Simulation summary

| Formula | Symmetry | Method | Remark | Excess enthalpy over a mechanical mixture of F-43m InSb and F-43m InBi [meV/atom] |
|---|---|---|---|---|
| In4Bi3Sb | P-43m, no. 215 | PBEsol+D3(BJ) | doubtful: it includes the strain energy of another functional's geometry | 3.273 |
| In2BiSb | P-4m2, no. 115 | RPA@r2SCAN | - | 9.405 |